Calculated properties

When the (11-20) surface of PtCu6 (space group R-3m) is calculated with r²SCAN, the work function is 4.9 eV.